[r²SCAN+rVV10] AgSb2Te3 (Immm): CIELAB lightness = 91, CIELAB a* = -1, yellowness (b*) = 1, CIELAB chroma C* = 1